Simulation summary

Sn4Bi2Sb (R-3m) by r2SCAN+rVV10 => calculated fundamental gap including spin–orbit effects 0.00 eV
Ag2CuSn (P4/mmm) by DFT (r2SCAN) => calculated fundamental gap including spin–orbit effects 0.00 eV
BaPtSi2 (R-3m) by DFT (r2SCAN) => calculated fundamental gap including spin–orbit effects 0.00 eV
TaS2 (Fmm2) by r2SCAN+rVV10 => calculated fundamental gap including spin–orbit effects 0.00 eV